Calculated properties

crystal	space group	method	result
PoSe2O6	No. 147	r2SCAN+rVV10	density 5.44 g/cm³; cohesive energy 3.66 eV/atom
TiO3H2	No. 38	r2SCAN+rVV10	density 3.16 g/cm³; energy above competing phases 59 meV/atom; cohesive energy 5.19 eV/atom
NaBaBN2	Aem2	r2SCAN	density 3.82 g/cm³; cohesive energy 4.80 eV/atom
Ra7BaPt	Immm	r2SCAN	density 5.40 g/cm³; cohesive energy 2.23 eV/atom; states at Fermi level 0.65 per eV per atom